gas-phase reaction [Hf(nPr)4]2 → 2 Hf(nPr)4; ωB97M-V//PBE0-D3(BJ) (remark: not checked against measurements); reaction enthalpy for dissociation at 298 K: 62.5 kJ mol⁻¹; Gibbs free energy change of the reaction at 298 K and 1 bar: -11 kJ mol⁻¹; Gibbs free energy change of the reaction at 500 K and 1 bar: -59 kJ mol⁻¹; Gibbs free energy change of the reaction at 700 K and 1 bar: -107 kJ mol⁻¹
AlIr (Pm3̄m), Sᵢ, at 1 bar S₂, assuming no compound formation; DFT (r2SCAN) (remark: not checked against measurements; the real crystal is probably full of vacancies, unlike this ideal one; the small cell strains the interstitial, raising its energy); log₁₀ solubility of S (S/host atomic ratio) at 100 °C: -90.0; log₁₀ solubility of S (S/host atomic ratio) at 400 °C: -51.8; log₁₀ solubility of S (S/host atomic ratio) at 800 °C: -34.1
uncovered Mo(110) compared with a NH₂/NH₃ (3:1)-terminated AlN(0001) surface, one group per top Al atom, initial uptake of MoCl5 after the inhibitor pyridine (100 Pa; a full layer wherever it stays), precursor gas at 10 Pa; transition-state theory on optB88-vdW//r²SCAN+rVV10 (no better than guessing on published processes) (remark: r2SCAN+rVV10 missed its lab check on sticking probabilities; first steps on ideal surfaces, not a film's selectivity; the limits are for a further step that takes 1 s or no time; this approach missed its lab check on selectivity; uptake on AlN may be too low; uptake on Mo(110) may be too high); lower limit of log10 of the uptake-rate ratio Mo(110)/AlN at 400 °C: -3.3; lower limit of log10 of the uptake-rate ratio Mo(110)/AlN at 550 °C: -5.1; log10(uptake rate on Mo(110) / uptake rate on AlN) at 400 °C, upper limit: 3.4; log10(uptake rate on Mo(110) / uptake rate on AlN) at 550 °C, upper limit: 3.6
VSi₂ (P6₂22), vanadium self-interstitial; DFT (r2SCAN) (remark: not checked against measurements); E_f,eff (300 °C, stoichiometric composition): 5.71 eV